Crystal	Symmetry	Method	⟨dNN⟩ (Sn site, 6-fold coordination) [Å]
H2CdSnO4	Pm, No. 6	PBEsol	2.098
SnSSe	C2/m, No. 12	PBE+D3(BJ)	2.657
SnSi3O8	C2/m, No. 12	PBE	2.034
HfSn3O8	P2/m	PBE	2.088
Sn4SSeTe2	P2/m, No. 10	PBE	3.092
HfSnS4	P2/m, No. 10	PBE+D3(BJ)	2.581
SnTiI8	P2, No. 3	PBE+D3(BJ)	2.906
Sn3SiO8	P2/m, No. 10	PBEsol	2.055
Hf3SnO8	P2/m, No. 10	r²SCAN	2.075